Simulation summary

Compound & Space group & Case & experimental value & Functional & Remark & Result \\
\hline
hematite (ferric oxide) & - & (0001) slab, 8.8 Å thick layer & - & DFT-LDA & - & density of states within about 0.2 eV of the Fermi level 1.115 states/eV per atom; spin polarisation near the Fermi level -50.35 %; largest spin moment on one atom 3.390 μB \\
tetragonal ZrCuSiAs & P4/nmm & (100) slab, 5.5 Å thick layer & - & DFT (r2SCAN) & - & density of states within about 0.2 eV of the Fermi level 0.564 states/eV per atom \\
monoclinic WMo₂Ge₄Si₂ & C2/m & (001) slab, 12.5 Å thick layer & - & DFT (PBEsol) & - & density of states within about 0.2 eV of the Fermi level 0.474 states/eV per atom \\
YGa₂ & - & film, in (11-20) orientation,, approx. thickness 13 Å, Li instead of the outermost Ga & - & DFT (PBE) & - & density of states within about 0.2 eV of the Fermi level 0.828 states/eV per atom \\
TiGeSb & - & film, in (100) orientation,, film thickness ~7 Å & - & DFT (PBEsol) & - & density of states within about 0.2 eV of the Fermi level 0.750 states/eV per atom \\
Nb2WCrN2 & P4mm & (110) surface, 8.7 Å film & - & DFT (PBE) & doubtful & density of states within about 0.2 eV of the Fermi level 0.470 states/eV per atom \\
Ga2NAs & Pmn21 & - & - & r²SCAN+rVV10 & - & density of states within about 0.2 eV of the Fermi level 0.023 states/eV per atom \\
rhombohedral Al₂NP & R-3m & - & - & DFT (PBE) & - & density of states within about 0.2 eV of the Fermi level 0.200 states/eV per atom; mean Fermi velocity 8.054 10⁵ m/s \\
rhombohedral TiSeTe & R3m & two-dimensional structure, layer count 2 & - & PBE+D3(BJ) & doubtful & density of states within about 0.2 eV of the Fermi level 0.465 states/eV per atom \\
L10 NiPt & P4/mmm & (110) surface, 7.7 Å film & - & DFT (PBE) & - & density of states within about 0.2 eV of the Fermi level 1.628 states/eV per atom; spin polarisation near the Fermi level -53.93 %; largest spin moment on one atom 0.798 μB \\
trigonal CuInO₂ (copper indium oxide) & P3m1 & (11-20) slab, 7.0 Å thick layer & - & PBE+D3(BJ) & - & density of states within about 0.2 eV of the Fermi level 0.644 states/eV per atom \\
rhombohedral LiNiOS & R3m & (11-20) slab, 6.1 Å thick layer & - & DFT (PBE) & - & density of states within about 0.2 eV of the Fermi level 0.639 states/eV per atom \\
tetragonal LaRuSi₃ & I4mm & (100) slab, 6.4 Å thick layer & - & rev-vdW-DF2 & - & density of states within about 0.2 eV of the Fermi level 0.499 states/eV per atom \\
ZrN & P63/mmc & (10-10) surface, 5.5 Å film & - & DFT-LDA & - & density of states within about 0.2 eV of the Fermi level 0.469 states/eV per atom \\
RhCo & P-6m2 & (11-20) surface, 6.6 Å film & - & DFT (PBEsol) & - & density of states within about 0.2 eV of the Fermi level 1.409 states/eV per atom; spin polarisation near the Fermi level -39.88 %; largest spin moment on one atom 2.043 μB \\
RuRh & P-6m2 & (11-20) surface, 4.0 Å film & - & RPBE & - & density of states within about 0.2 eV of the Fermi level 2.244 states/eV per atom \\
tetrataenite (NiFe) & - & - & Fe0.5Ni0.5 (alloy, Fm-3m): ordered moment 2.54 μB (single crystal, for Fe, 300 K, disordered, neutron scattering) & DFT (PBE) & - & density of states within about 0.2 eV of the Fermi level 0.632 states/eV per atom; mean Fermi velocity 4.527 10⁵ m/s; spin polarisation near the Fermi level -46.94 %; largest spin moment on one atom 2.652 μB \\
In2AsSb & Cm & (010) surface, 11.4 Å film & - & DFT (PBEsol) & - & density of states within about 0.2 eV of the Fermi level 0.443 states/eV per atom \\
trigonal RuIr & P-3m1 & (10-10) slab, 9.4 Å thick layer & - & DFT (r2SCAN) & - & density of states within about 0.2 eV of the Fermi level 1.240 states/eV per atom \\
orthorhombic FeCoB₂ & Pmn2₁ & (100) slab, 9.0 Å thick layer & - & DFT (PBE) & - & density of states within about 0.2 eV of the Fermi level 0.608 states/eV per atom; spin polarisation near the Fermi level -48.02 %; largest spin moment on one atom 2.004 μB \\
TiO₂ (titanium dioxide) & - & film, in (100) orientation,, approx. thickness 9 Å, Se instead of the outermost O & - & RPBE & doubtful & density of states within about 0.2 eV of the Fermi level 0.324 states/eV per atom \\
PtNiGeSi & P21/m & (010) surface, 7.1 Å film & - & DFT (r2SCAN) & - & density of states within about 0.2 eV of the Fermi level 0.484 states/eV per atom \\
Pt2SiGe & Pmc21 & (010) surface, 6.1 Å film & - & rev-vdW-DF2 & - & density of states within about 0.2 eV of the Fermi level 0.577 states/eV per atom \\
rhombohedral Ge₂SiC & R3m & (11-20) slab, 7.1 Å thick layer & - & PBE+D3(BJ) & - & density of states within about 0.2 eV of the Fermi level 0.226 states/eV per atom \\